GFN1-xTB (tight binding) run on AlPt₈ (space group I4/mmm), [001] axis strained by -3%, remaining dimensions unchanged finished: strain energy = 10.29 meV per atom, uniaxial stress (+ tensile, − compressive) = -7.133 GPa
rev-vdW-DF2 run on HfRe2S3Se2Te (space group Cm), -1.6% biaxial strain in the (001) plane finished: strain energy = 6.534 meV per atom, mean in-plane normal stress in the tension-positive convention = -3.204 GPa
Tersoff (force field) run on GeSi₅ (space group C222), (001)-plane biaxial strain: +3%, cell clamped out of plane finished: strain energy = 22.81 meV per atom, mean in-plane normal stress in the tension-positive convention = 5.598 GPa
PET-MAD-S 1.6 (machine-learned potential) run on BaNiO3 (space group P63mc), +0.75% biaxial strain in the (0001) plane (remark: doubtful) finished: strain energy = 1.018 meV per atom, mean in-plane normal stress in the tension-positive convention = 1.600 GPa
MACE-MPA-0 (machine-learned potential) run on CoHf₆Se₂ (space group P6̄2m), [11̄00] axis strained by +2.4%, remaining dimensions unchanged finished: strain energy = 6.078 meV per atom, uniaxial stress (+ tensile, − compressive) = 4.225 GPa
SOGGA run on Ag₅SbS₄ (space group C2/m), [100] axis strained uniaxially by +1% finished: strain energy = 0.425 meV per atom, uniaxial stress (+ tensile, − compressive) = 0.740 GPa
PBEsol run on N-Nb2O5 (space group C2/m), +2% biaxial strain in the (001) plane finished: strain energy = 13.58 meV per atom, mean in-plane normal stress in the tension-positive convention = 7.452 GPa, orientationally averaged effective hole mass (harmonic average) = 7.779 m_e
GFN1-xTB (tight binding) run on PtS (space group P42/mmc), +0.75% biaxial strain in the (001) plane (remark: doubtful: it relaxed to a cell whose proportions differ from the given one's by over 8%) finished: strain energy = 0.498 meV per atom, mean in-plane normal stress in the tension-positive convention = 0.598 GPa
r2SCAN+D3(BJ) run on SbSe2 (space group C2/m), +2% biaxial strain in the (001) plane finished: strain energy = 3.310 meV per atom, mean in-plane normal stress in the tension-positive convention = 0.936 GPa
GFN1-xTB (tight binding) run on AlB4N5 (space group I-4m2), -1% biaxial strain in the (100) plane finished: strain energy = 3.240 meV per atom, mean in-plane normal stress in the tension-positive convention = -7.659 GPa
PET-OMAD-S (machine-learned potential) run on Pb₂IrCa (space group Cmcm), (001)-plane biaxial strain: +2%, cell clamped out of plane finished: strain energy = 8.151 meV per atom, mean in-plane normal stress in the tension-positive convention = 2.610 GPa
EAM (force field) run on Ag5Au2 (space group C2/m), -1% biaxial strain in the (100) plane finished: strain energy = 1.401 meV per atom, mean in-plane normal stress in the tension-positive convention = -1.330 GPa